Compound & Space group & System & Method & Remark & Result & lab value \\
\hline
GeO$_8$Si$_2$Sn & Immm & - & MACE-MPA-0+D3(BJ) (machine-learned potential) & - & incompressibility 246 GPa & - \\
gadolinium indium nitride GdInN$_2$ & R-3m & - & r2SCAN & - & net magnetization 1.75 μB per atom & - \\
zinc-blende InP & F-43m & (110) surface, 12.6 Å film & PBEsol & doubtful: it includes the strain energy of another functional's geometry & surface energy per unit area 0.69 J/m2 & surface energy 0.86 J/m² (single crystal, (110) face, indentation bend fracture) \\
HfNI (hafnium nitride iodide) & - & neutral missing Hf atom (v$_\text{Hf}$) in a sheet, supercell of 24 atoms at an in-plane biaxial strain of -2%, chemical potentials of the pure elements & PBEsol & - & defect formation energy 9.32 eV & - \\